Relaxed structures from a DFT study of the aqueous cleavage of the Si-O bond of SiF3-OSi(OH)3 (a cluster model of SiO2) by HF; 2 further explicit waters

They can include metastable forms and fragments. Learned potentials proposed many of the starting structures.

The reactants' complex (4 F, 8 H, 6 O and 2 Si atoms, singlet), relaxed in B3LYP-D4 in a continuum of water:
20
pbc="F F F"
O 2.368 -0.799 -2.281
Si 1.426 -0.659 -0.963
O 0.53 -2.006 -0.924
O 2.378 -0.41 0.331
O 0.399 0.622 -1.104
Si -0.246 2.055 -1.017
F 0.175 2.934 -2.272
F -1.829 2.009 -1.04
F 0.208 2.886 0.253
F 0.987 0.268 2.545
O -1.859 -1.773 0.337
O -1.202 0.542 1.589
H 3.117 -0.196 -2.398
H -0.355 -1.976 -0.481
H 1.956 -0.168 1.185
H 0.034 0.383 2.174
H -2.078 -2.515 0.924
H -2.612 -1.699 -0.272
H -1.88 0.808 2.23
H -1.516 -0.307 1.184

The products' complex (4 F, 8 H, 6 O and 2 Si atoms, singlet), relaxed in B3LYP-D4 in a continuum of water:
20
pbc="F F F"
O 0.85 -3.449 -1.298
Si 0.358 -2.018 -0.707
O 1.617 -1.167 -0.033
O -0.202 -1.06 -1.895
O -0.749 -2.417 0.418
Si -1.72 1.574 0.813
F -2.144 1.966 2.385
F -1.283 1.16 -0.776
F -2.928 2.493 0.23
F -2.054 -0.007 1.107
O -0.167 2.167 1.028
O 1.888 1.377 -0.188
H 1.6 -3.487 -1.91
H 2.061 -1.518 0.757
H -0.604 -0.207 -1.629
H 1.82 0.355 -0.164
H 1.036 1.749 0.284
H 0.034 2.526 1.907
H 1.873 1.66 -1.122
H -1.286 -1.697 0.793

An intermediate (4 F, 8 H, 6 O and 2 Si atoms, singlet), relaxed in B3LYP-D4 in a continuum of water:
20
pbc="F F F"
O 0.972 -2.84 -0.314
Si 0.531 -1.568 0.609
O 1.123 -1.78 2.11
O -1.107 -1.436 0.778
O 0.969 -0.161 -0.056
Si 1.216 0.573 -1.514
F 1.202 -0.904 -2.354
F -0.058 1.07 -2.403
F 2.729 0.851 -2.049
F 1.238 2.105 -0.754
O -0.881 2.662 0.807
O -2.415 0.77 0.39
H 1.072 -2.638 -1.262
H 2.044 -2.06 2.22
H -1.619 -2.142 1.202
H -0.053 2.518 0.291
H -0.613 2.687 1.74
H -1.737 1.593 0.574
H -1.921 -0.106 0.531
H -2.693 0.803 -0.543

An intermediate (4 F, 8 H, 6 O and 2 Si atoms, singlet), relaxed in B3LYP-D4 in a continuum of water:
20
pbc="F F F"
O 2.676 0.618 -0.468
Si 1.358 0.702 0.468
O 1.887 0.274 1.938
O 0.577 2.141 0.416
O 0.184 -0.32 -0.133
Si -1.587 -0.581 0.526
F -1.183 -2.131 0.944
F -3.147 -0.668 1.076
F -1.009 0.083 1.948
F -2.004 -0.98 -1.034
O -1.912 1.246 0.021
O 0.862 -1.834 -2.025
H 2.658 0.967 -1.372
H 1.218 0.131 2.626
H 0.893 2.912 0.913
H 1.341 -2.612 -1.695
H -2.219 1.367 -0.895
H -1.124 1.837 0.145
H 0.447 -0.961 -0.916
H 0.084 -2.191 -2.484

An intermediate (4 F, 8 H, 6 O and 2 Si atoms, singlet), relaxed in B3LYP-D4 in a continuum of water:
20
pbc="F F F"
O 3.106 -0.661 -1.066
Si 1.502 -0.797 -0.801
O 0.8 -1.28 -2.2
O 1.361 -1.959 0.383
O 0.815 0.502 -0.169
Si -0.684 1.311 -0.24
F -0.385 2.102 -1.685
F -1.5 0.08 -1.064
F -1.247 0.598 1.253
F -0.196 2.646 0.639
O -0.233 -1.462 2.283
O -2.456 2.208 -0.258
H 3.417 -0.133 -1.817
H -0.153 -1.096 -2.261
H 1.663 -2.868 0.231
H -0.673 -0.612 1.939
H 0.455 -1.74 1.557
H 0.255 -1.24 3.099
H -3.219 1.607 -0.323
H -2.628 2.793 0.5
